First-principles data

Task: estimate the PBEsol result for BaCa2Cu2Ga2 [R-3m].
Answer: formation energy -0.25 eV atom⁻¹

Task: estimate the HSE06 result for lithium aluminum selenide [Aem2].
Answer: formation energy -1.19 eV atom⁻¹

Q: What does PBEsol give for Pb4HgSe2Te3 [I4mm]?
A: The formation energy is -0.33 eV atom⁻¹.

Task: estimate the r2SCAN+D3(BJ) result for C24H12Br6 [P-1] (remark: doubtful: the cell isn't fully relaxed).
Answer: formation energy 0.06 eV atom⁻¹